Calculations on the neutral Ca vacancy (VCa) in Au3Ca2Zn6 (P31m) (cell size N_atoms = 33) with r2SCAN yield a density of states within about 0.4 eV of the Fermi level of 0.396 states/eV per atom.

With optB88-vdW, we obtain for a Li substitutional on Nb (LiNb) (7-fold site) in Nb5Se4 (I4/m) (1 out of 15) a density of states within about 0.4 eV of the Fermi level of 0.479 states/eV per atom.

With r2SCAN, we obtain for a Zn substitutional on Cu (ZnCu) in AsCuPd6 (C2/m) (1 out of 4) a density of states within about 0.4 eV of the Fermi level of 0.636 states/eV per atom.

Calculations on AlC2Ta2W (P3m1) with r2SCAN yield a density of states within about 0.4 eV of the Fermi level of 0.393 states/eV per atom.

Calculations on CFeY2Zn (P4/mmm) with BLYP yield a density of states within about 0.4 eV of the Fermi level of 0.516 states/eV per atom.

With r²SCAN+SOC, we obtain for H4NpY (P4/mmm) a density of states within about 0.4 eV of the Fermi level of 0.369 states/eV per atom, a largest spin moment on one atom of 3.534 μB and a largest orbital moment on one atom, in size of 1.724 μB.

Calculations on a Rh substitutional on Au (RhAu) in B11 AuTi (P4/nmm) (1 out of 16) with r2SCAN yield a density of states within about 0.4 eV of the Fermi level of 0.584 states/eV per atom.

With BEEF-vdW, we obtain for Co2GaY2 (P4/mbm) a density of states within about 0.4 eV of the Fermi level of 1.018 states/eV per atom, a spin polarisation near the Fermi level of -28.92 % and a largest spin moment on one atom of 0.680 μB.

Calculations on Ni7Pd (R-3m) with LDA yield a density of states within about 0.4 eV of the Fermi level of 1.603 states/eV per atom, a spin polarisation near the Fermi level of -58.16 % and a largest spin moment on one atom of 0.650 μB.

Calculations on Na substituting for Co in Heusler Co₂FeSi (1 in 16) with PBEsol yield a density of states within about 0.4 eV of the Fermi level of 0.996 states/eV per atom, a spin polarisation near the Fermi level of -63.31 %, a net spin moment of the cell of 40.34 μB and a largest spin moment on one atom of 2.716 μB.

Calculations on Au6SnZn8 (R-3) with GAM yield a density of states within about 0.4 eV of the Fermi level of 0.261 states/eV per atom.

With MS1, we obtain for C3HfRu9Zr2 (P-3m1) a density of states within about 0.4 eV of the Fermi level of 0.302 states/eV per atom.